DFT results

Within vdW-DF3-opt2, Si4Ge3C (space group Cm) is found to have a DOS within ~0.4 eV of EF of 0.084 states/eV per atom.
Within r2SCAN, Sc2IrCu (space group Immm) is found to have a DOS within ~0.4 eV of EF of 0.556 states/eV per atom.
monoclinic NiSiP2 (space group C2, monoclinic) was studied in LAK, where its DOS within ~0.4 eV of EF equals 0.398 states/eV per atom.
RhAl5 (space group I4/mcm) was studied in HSE06, where its DOS within ~0.4 eV of EF equals 0.238 states/eV per atom.
trigonal HfTi2Ir9 (space group P-3m1, trigonal) was studied in HSE06, where its DOS within ~0.4 eV of EF equals 0.522 states/eV per atom.
W2Al2S5O3 (space group Imm2) was studied in PBEsol (remark: doubtful), where its DOS within ~0.4 eV of EF equals 0.264 states/eV per atom.
Within r2SCAN, tetragonal HfTa2V3C6 (space group P4/mmm, tetragonal) is found to have a DOS within ~0.4 eV of EF of 0.483 states/eV per atom.
Within r2SCAN, monoclinic Ta6C5 (space group C2/m, monoclinic) (biaxially strained by +2% in the (001) plane) is found to have a DOS within ~0.4 eV of EF of 0.313 states/eV per atom, a strain-induced change in total energy of 15.50 meV per atom and a mean in-plane stress σ∥ (positive = tensile) of 10.04 GPa.